Calculated properties

At the r2SCAN level, gadolinium hafnate (Gd$_2$Hf$_2$O$_7$) [Pmm2] (remark: the magnetic order is undecided) shows a site magnetic moment (max.) of 6.85 μ_B, a net magnetization of 0.00 T and a FM stabilisation energy against the most favourable competing order of -2.5 meV per magnetic atom.

According to r2SCAN, CoSn$_3$ [Cmmm] has a site magnetic moment (max.) of 1.29 μ_B, a net magnetization of 0.18 T, a magnitude of the spin polarization at the Fermi level of 9 % and a FM stabilisation energy against the most favourable competing order of 11 meV per magnetic atom.

According to r2SCAN, Mn$_2$RuCu [P4/mmm] has a site magnetic moment (max.) of 3.66 μ_B, a net magnetization of 0.00 T, a magnitude of the spin polarization at the Fermi level of 0.00 % and a FM stabilisation energy against the most favourable competing order of -178 meV per magnetic atom.

According to r2SCAN, Y$_2$ThNi$_2$ [C2/m] has a site magnetic moment (max.) of 0.14 μ_B, a net magnetization of 0.06 T and a magnitude of the spin polarization at the Fermi level of 21 %.

At the r2SCAN level, Hf$_2$CrCo$_3$ [R$\bar{3}$m] shows a site magnetic moment (max.) of 2.22 μ_B, a net magnetization of 0.73 T, a magnitude of the spin polarization at the Fermi level of 6 % and a FM stabilisation energy against the most favourable competing order of 24 meV per magnetic atom.

According to r2SCAN, YPaAs$_2$ [P4/nmm] (remark: the magnetic order is undecided) has a site magnetic moment (max.) of 0.43 μ_B, a net magnetization of 0.00 T, a magnitude of the spin polarization at the Fermi level of 0.00 % and a FM stabilisation energy against the most favourable competing order of -2 meV per magnetic atom.

According to r2SCAN, MgCoGe [P4/nmm] (remark: the magnetic order is undecided) has a site magnetic moment (max.) of 0.36 μ_B, a net magnetization of 0.00 T, a magnitude of the spin polarization at the Fermi level of 0.00 % and a FM stabilisation energy against the most favourable competing order of -1 meV per magnetic atom.

According to r2SCAN, Ti$_{10}$O$_{19}$ [C2/m] (remark: the magnetic order is undecided) has a site magnetic moment (max.) of 0.32 μ_B, a net magnetization of 0.04 T, a magnitude of the spin polarization at the Fermi level of 14 % and a FM stabilisation energy against the most favourable competing order of 0.0 meV per magnetic atom.

At the r2SCAN level, La3MnSi5 [P-62c] shows a site magnetic moment (max.) of 3.26 μ_B, a net magnetization of 0.00 T, a magnitude of the spin polarization at the Fermi level of 0.00 % and a FM stabilisation energy against the most favourable competing order of -18 meV per magnetic atom.

At the r2SCAN+U level, Cu$_3$Mn$_2$Ta$_2$O$_{12}$ [Pn$\bar{3}$] shows a site magnetic moment (max.) of 2.58 μ_B, a net magnetization of 0.18 T and a FM stabilisation energy against the most favourable competing order of -69.3 meV per magnetic atom.

According to r2SCAN+U+rVV10, Pb2NiF6 [P-3m1] has a site magnetic moment (max.) of 1.73 μ_B, a net magnetization of 0.00 T and a FM stabilisation energy against the most favourable competing order of -1 meV per magnetic atom.

According to r2SCAN, MnInN$_2$ [I$\bar{4}$2d] has a site magnetic moment (max.) of 3.32 μ_B, a net magnetization of 0.85 T, a magnitude of the spin polarization at the Fermi level of 100 % and a FM stabilisation energy against the most favourable competing order of 36 meV per magnetic atom.

According to r2SCAN, CsCeZnSe$_2$S [Cmcm] has a site magnetic moment (max.) of 1.01 μ_B, a net magnetization of 0.00 T and a FM stabilisation energy against the most favourable competing order of -1 meV per magnetic atom.

According to r2SCAN, Ni5Ir2Zn [P4/mmm] has a site magnetic moment (max.) of 0.97 μ_B, a net magnetization of 0.62 T, a magnitude of the spin polarization at the Fermi level of 54 % and a FM stabilisation energy against the most favourable competing order of 37 meV per magnetic atom.

According to r2SCAN, Ca$_5$Ge$_3$H [I4/mcm] has a site magnetic moment (max.) of 0.10 μ_B, a net magnetization of 0.05 T, a magnitude of the spin polarization at the Fermi level of 42 % and a FM stabilisation energy against the most favourable competing order of 7 meV per magnetic atom.

According to r2SCAN+U, LiMnP$_3$O$_9$ [P2$_1$2$_1$2$_1$] (remark: the magnetic order is undecided) has a site magnetic moment (max.) of 4.28 μ_B, a net magnetization of 0.00 T and a FM stabilisation energy against the most favourable competing order of 0.0 meV per magnetic atom.

At the r2SCAN+rVV10 level, Cu16Cd8Sn7MoTe24Se8 [Cm] (remark: the magnetic order is undecided) shows a site magnetic moment (max.) of 1.38 μ_B, a net magnetization of 0.01 T and a FM stabilisation energy against the most favourable competing order of 0.0 meV per magnetic atom.

According to PBEsol, ScAl [Pm-3m] has a site magnetic moment (max.) of 0.43 μ_B, a net magnetization of 0.02 T and a magnitude of the spin polarization at the Fermi level of 4 %.

At the r2SCAN level, Ti6KO12 [C2/m] (remark: the magnetic order is undecided) shows a site magnetic moment (max.) of 0.14 μ_B, a net magnetization of 0.05 T, a magnitude of the spin polarization at the Fermi level of 81 % and a FM stabilisation energy against the most favourable competing order of 0.0 meV per magnetic atom.

According to r2SCAN, Ca$_2$TiO$_3$ [P6$_3$/mmc] has a site magnetic moment (max.) of 0.46 μ_B, a net magnetization of 0.00 T and a FM stabilisation energy against the most favourable competing order of -5.8 meV per magnetic atom.

According to r2SCAN, EuGe$_{39}$Se$_{32}$S$_8$ [P1] (remark: the magnetic order is undecided) has a site magnetic moment (max.) of 6.84 μ_B, a net magnetization of 0.04 T and a FM stabilisation energy against the most favourable competing order of 0.0 meV per magnetic atom.

At the r2SCAN level, La3GdO4Cl4 [Pmm2] (remark: the magnetic order is undecided) shows a site magnetic moment (max.) of 6.86 μ_B, a net magnetization of 0.00 T and a FM stabilisation energy against the most favourable competing order of 0.0 meV per magnetic atom.

At the r2SCAN+U+rVV10 level, Cs2Ni5Mn2Al2O14 [P-1] (remark: the magnetic order is undecided) shows a site magnetic moment (max.) of 1.66 μ_B, a net magnetization of 0.07 T and a FM stabilisation energy against the most favourable competing order of -66 meV per magnetic atom.

At the r2SCAN+U level, Na$_4$Fe$_5$Ge$_7$O$_{24}$ [P1] shows a site magnetic moment (max.) of 3.98 μ_B, a net magnetization of 0.00 T and a FM stabilisation energy against the most favourable competing order of -69 meV per magnetic atom.

At the r2SCAN level, La16CuIr7O48 [P-1] (remark: the magnetic order is undecided) shows a site magnetic moment (max.) of 1.06 μ_B, a net magnetization of 0.00 T, a magnitude of the spin polarization at the Fermi level of 0.00 % and a FM stabilisation energy against the most favourable competing order of -5 meV per magnetic atom.

According to r2SCAN+D4, La$_5$Ge$_2$Se$_2$ [P$\bar{3}$m1] (remark: the magnetic order is undecided) has a site magnetic moment (max.) of 0.17 μ_B, a net magnetization of 0.07 T and a magnitude of the spin polarization at the Fermi level of 30 %.

According to r2SCAN, Sc$_{27}$GeN$_{24}$ [P4/mmm] has a site magnetic moment (max.) of 0.03 μ_B, a net magnetization of 0.01 T and a magnitude of the spin polarization at the Fermi level of 37 %.

At the r2SCAN level, SrIr2 [Fd-3m] shows a site magnetic moment (max.) of 0.26 μ_B, a net magnetization of 0.10 T, a magnitude of the spin polarization at the Fermi level of 2 % and a FM stabilisation energy against the most favourable competing order of 7 meV per magnetic atom.

According to r2SCAN, YScMg$_6$ [Fm$\bar{3}$m] has a site magnetic moment (max.) of 0.55 μ_B, a net magnetization of 0.02 T and a magnitude of the spin polarization at the Fermi level of 16 %.

At the r2SCAN+rVV10 level, Co$_2$SbTe [P$\bar{6}$m2] shows a site magnetic moment (max.) of 1.49 μ_B, a net magnetization of 0.43 T, a magnitude of the spin polarization at the Fermi level of 46 % and a FM stabilisation energy against the most favourable competing order of 32 meV per magnetic atom.

According to r2SCAN, Sr$_5$GaO$_2$ [Cmmm] has a site magnetic moment (max.) of 0.18 μ_B, a net magnetization of 0.00 T, a magnitude of the spin polarization at the Fermi level of 0.00 % and a FM stabilisation energy against the most favourable competing order of -89 meV per magnetic atom.

At the PBEsol level, RbSc$_{15}$O$_4$ [P$\bar{6}$m2] (remark: the magnetic order is undecided) shows a site magnetic moment (max.) of 0.24 μ_B, a net magnetization of 0.04 T and a magnitude of the spin polarization at the Fermi level of 2 %.